DFT results

At the ωB97X-D3(BJ) level, gaseous WMe5⁻ (triplet, anion of: pentamethyltungsten) shows a W Hirshfeld charge of 0.43 e, a min. Hirshfeld charge per Me ligand of -0.38 e, a highest signed partial charge on one Me ligand (Hirshfeld partitioning) of -0.23 e, a W Hirshfeld spin population of 1.68, a minimum Hirshfeld spin population on a single methyl ligand of 0.05 and a maximum Hirshfeld α − β electron population of any one Me ligand of 0.08. According to ωB97X-D3(BJ), gaseous W(vinyl)F5 (name: pentafluoro(vinyl)tungsten) has a W Hirshfeld charge of 0.93 e, a Hirshfeld charge of the vinyl ligand of -0.07 e, a lowest Hirshfeld (stockholder) charge at any one fluorine centre of -0.20 e and a highest net charge on an individual fluorine atom from Hirshfeld population analysis of -0.17 e. According to ωB97X-D3(BJ), gaseous WO2Me⁻ (singlet, anion of: methyldioxotungsten) has a W Hirshfeld charge of 0.23 e, a Hirshfeld atomic charge of each O of -0.48 e and a q$_{Hirshfeld}$(CH₃) of -0.27 e. According to ωB97X-D3(BJ), gaseous WO2(OH)(OtBu)⁺ (doublet, cation of: (tert-butoxo)(hydroxo)dioxotungsten) has a W Hirshfeld charge of 0.98 e, a Hirshfeld charge per terminal O on the central W atom of -0.29 e, a Hirshfeld charge of the hydroxo ligand of -0.03 e, a sum of Hirshfeld atomic charges over the tert-butoxido ligand of 0.64 e, a W Hirshfeld spin population of -0.01 and an unpaired spin population on each terminal O of the central W from Hirshfeld analysis of 0.02. At the ωB97X-D3(BJ) level, gaseous W(OH)3⁻ (triplet, anion of: trihydroxotungsten) shows a W Hirshfeld charge of -0.06 e, a charge on each hydroxyl ligand (Hirshfeld) of -0.31 e, a W Hirshfeld spin population of 1.86 and a Hirshfeld spin population per hydroxo ligand of 0.05.